Simulation summary

Crystal  Symmetry  Case  Theory  Remark  Result
gaseous HfCp2Cl2⁺  -  doublet, cation of: dichlorobis(cyclopentadienyl)hafnium  ωB97X-D3(BJ)  -  shortest Hf-C distance (center to ligand) 2.475 Å; longest Hf-C distance (center to ligand) 2.598 Å; Hf-Cl distance (center to ligand) 2.340 Å; Cl-Hf-Cl angle 100 degrees; smallest Cl-Hf-Cp angle 107 degrees; largest Cl-Hf-Cp angle 111 degrees
native oxide of tungsten, modeled as amorphous WO3 with 4.1 OH per nm²  -  reaction C2H3O2* + H* → AcOH at a full inhibitor layer of acetic acid (bound by AcOH + OH* → C2H3O2* + H2O; 3.4 per nm²), 1.46 nm² supercell  transition-state theory on rev-vdW-DF2//r2SCAN+rVV10  r2SCAN+rVV10 missed its lab check on layers' densities and losses; a higher saddle may lie on the way; one patch of a glass that a learned potential made  Arrhenius activation energy of the forward reaction (250 °C) 0.72 eV; log10 of the rate constant of the forward reaction in s⁻¹ (250 °C) 5.6; log10 of the reverse rate constant in s⁻¹ (250 °C) 12.7
bare W(110)  -  reaction HfCl4 → HfCl3* + Cl* at a full inhibitor layer of butanoic acid (bound by nPrCOOH → C4H7O* + O* + ½ H2; 4.0 per nm²), 1.48 nm² cell, gas at 10 Pa  transition-state theory on optB88-vdW//r2SCAN+rVV10  not checked against measurements; a lower path may exist; from a constrained structure, not a true saddle; the inhibitors move aside, over an unknown barrier; the product can fall back, so it assumes a further step that takes 1 s; the top may be a constrained point on the way into the layer; with estimated vibrations  log10 of the net rate per site in s⁻¹, ignoring competing reactions (150 °C) -4.1; log10 of the net rate per site in s⁻¹, ignoring competing reactions (250 °C) -6.0; log10 of the net rate per site in s⁻¹, ignoring competing reactions (350 °C) -7.2
zinc blende boron nitride  -  Zn incorporated on the B sublattice, 1 × 10^20 defects per cm^3, each with charge +1 and 2 unpaired electrons, no phonon scattering by free carriers  HSE06 (partly with r2SCAN force constants) + T-matrix and Boltzmann transport  the same calculation in r2SCAN missed its lab check on dopants that give free carriers; the defect's scattering is probably a little low; leaves out scattering by the defect's spin or reorientation; rough, as its spin state depends on the k-points  lattice thermal conductivity at 300 K (with only the defect's force-constant change) 402 W/(m K)
single boron atom substituted into the tantalum lattice 4.6 Å beneath the (110) face  -  -  rev-vdW-DF2  this method missed its lab check on pure metals  substitution energy (B taken from gaseous BH3 minus 3/2 H2, Ta returned to solid Ta) 0.62 eV
[TiO(H2O)5]²⁺(aq) + NH2OH(aq) ⇌ [Ti(NH2O)(OH)(H2O)4]²⁺(aq) + H2O  -  ligand, in any protonation state: hydroxylamine  PBE0-D3(BJ)/SMD//B3LYP-D4 with no outer waters  not checked against measurements, and ωB97M-V/SMD's mean absolute error on binding constants is 8.1 log units  log10 of the equilibrium constant at 25 °C 9.7
EtSH adsorbed on bare bixbyite Y2O3(111)  -  intact molecule, surface coverage 0.52 nm^-2  HSE06-D3//r2SCAN+rVV10  not checked against measurements; at best metastable, as a reacted form is lower in r2SCAN+rVV10  adsorption energy (negative if bound) -1.17 eV
Ir  Fm-3m  free-standing 1.77 nm thick (110) film, 13 atomic layers  DFT (r2SCAN)  not checked against measurements  excess energy over the bulk crystal (0 K) 0.313 eV/atom; excess energy per nominal surface area (0 K) 3.11 J/m²
Br/Ge(100), coverage 4.7 Br nm⁻², adsorbed on the clean p(2×2) buckled-dimer reconstruction  -  1.28 nm² surface cell  r2SCAN+rVV10  from a provisional projection  mean Br-Ge ICOHP (added Br bonded to 1 Ge) -5.83 eV; mean Br-Ge bond order ICOBI (added Br bonded to 1 Ge) 0.93
amorphous oxide with a metal composition of In:Ga:Zn = 4:2:3  -  O atom (neighbours Ga at 1.92 Å (which has 5 O), Zn at 2.01 Å (4 O), In at 2.15 Å (6 O); 2.89 Å from the defect) at an O vacancy (charge +1; the missing O was bonded to 1 In, 1 Ga and 1 Zn; nearest metals In at 1.5 Å, Zn at 2.1 Å, Zn at 2.8 Å, Ga at 3.2 Å and Ga at 3.4 Å)  HSE06 on r2SCAN geometries  not checked against measurements; a learned potential made the glass; this form is never the stable one in HSE06  isotropic ¹⁷O hyperfine coupling -54.6 MHz; principal ¹⁷O hyperfine value (smallest in size) -44.4 MHz; principal ¹⁷O hyperfine value (middle in size) -44.6 MHz; principal ¹⁷O hyperfine value (largest in size) -74.7 MHz
sinoite (Si2N2O)  -  P_Si–H_i center, charge -1, spin 1/2, about C1 symmetry, nucleus: N with 2 Si at 1.64 to 1.65 Å, 2.76 Å from the atom with the most spin  PBEsol on HSE06 geometries  this charge is never the stable one  isotropic ¹⁴N hyperfine coupling a 16.9 MHz; axial ¹⁴N hyperfine coupling b (A∥ = a + 2b) 3.10 MHz; quadrupole coupling eQVzz/h of ¹⁴N 0.97 MHz; net spin on the atom (in its Voronoi cell) 0.071 electrons
single-atom Nb on a suspended graphene sheet with a 4N-substituted divacancy rim  -  adatom at its adsorption site, supercell with 70 sheet atoms  r2SCAN+rVV10  -  work function (on the atom's side) 3.63 eV
GaN  -  v_Ga–H_i center, charge +1, spin 3/2, about Cs symmetry, nucleus: H with 1 N at 1.02 Å, part of the defect, 2.7 Å from the atom with the most spin  r2SCAN on HSE06 geometries  a state with opposed spins is lower; the ground state is unsure  isotropic ¹H hyperfine coupling a 0.47 MHz; axial ¹H hyperfine coupling b (A∥ = a + 2b) 1.69 MHz; net spin on the atom (in its Voronoi cell) 0.034 electrons
Ga-doped m-Hf0.5Zr0.5O2 (P21/c), 12.5 cat% Ga, with 3.12% compensating O vacancies  -  coherent with the (111) plane of the polar phase at -2% biaxial strain, in its own most stable orientation, one SQS supercell (Hf14Zr14Ga4O62)  HSE06 on r2SCAN+rVV10 geometries  not checked against measurements; the monoclinic phase is strongly distorted  computed band gap (counting any defect levels) 5.30 eV
gas-phase reaction Ti(N(CH3)2)2Cl2 → Ti(CH3NCH2)Cl2 + HN(CH3)2  -  -  RPBE//PBE0-D3(BJ)  not checked against measurements  reaction enthalpy at 298 K 172.2 kJ/mol
the gas-phase reaction Rh(acac)(cod) + H2 → RhH(cod) + Hacac  -  acac: acetylacetonato, cod: 1,5-cyclooctadiene  transition-state theory on r2SCAN-D4//PBE0-D3(BJ)  not checked against measurements; the saddle lies below the separated products; oxidative addition wasn't searched  log10 of the rate per molecule in s⁻¹ under 100 Pa of the co-reactant (200 °C) -8.8; log10 of the rate per molecule in s⁻¹ under 100 Pa of the co-reactant (300 °C) -5.3; log10 of the rate per molecule in s⁻¹ under 100 Pa of the co-reactant (400 °C) -3.8